Computed values

formula & system & method & remark & result \\
\hline
reaction Mo(CH2CHCH2)Cp(CO)2* → Mo(cyclo[CCHCHCHCH])(CH2CHCH2)(CO)2* + H* on Mo(110) & - & r2SCAN+rVV10//rev-vdW-DF2 & the same calculation in rev-vdW-DF2 missed its lab check; it probably has a faster way to split & activation energy from the adsorbed reactant 1.10 eV; TS energy vs. gas-phase reactant -4.65 eV \\
amorphous InGaZnO4 of low density (5.53 g/cm³) & O atom (bonded to 2 In and 1 Zn; 1.83 Å from the defect) at an O vacancy holding one H (charge +1; as H on metal; the missing O was bonded to 3 In and 1 Zn; nearest metals In at 1.8 Å, In at 2.5 Å, In at 2.8 Å, In at 2.9 Å and Zn at 3.0 Å) & r²SCAN & such values missed their lab check; a learned potential made the glass & nuclear quadrupole coupling constant C_Q of ¹⁷O 4.88 MHz; asymmetry η$_Q$ of the quadrupole coupling tensor 0.65 \\